compound	symmetry	system	method	result
Cs3AuO	P63/mmc	(10-10) surface, 6.7 Å film	r²SCAN	electron affinity 1.16 eV
Sr4Ag	Fdd2, orthorhombic	-	GGA-PBEsol	theoretical band gap 0.00 eV
Sr2Pt2In(100) surface	C2/c, monoclinic	14.9 Å film	r²SCAN	work function 2.81 eV
HfTa2Nb3C6	P3m1, trigonal	germanium at the carbon position (site 5 of 6), 1 in 24	GGA-PBEsol	substitution energy 3.45 eV
In4AlN2As3	R3m	(11-20) surface, 7.8 Å film	r²SCAN+rVV10	theoretical smallest direct gap 0.715 eV
Mg2Cd3HgS6	Cm, monoclinic	antimony at the sulfur position (next to 3 Cd and 1 Mg), 1 in 18	BEEF-vdW	net spin moment of the cell 0.999 μB; largest spin moment on one atom 0.219 μB
Rh5Ge3	-	(100) film, about 14 Å thick, with Pt for the outermost Rh	optPBE-vdW	work function 4.98 eV
CuCoS2	-	(11-20)-oriented slab, about 12 Å thick (on the ordered crystal's own axes)	HSE	theoretical band gap 1.39 eV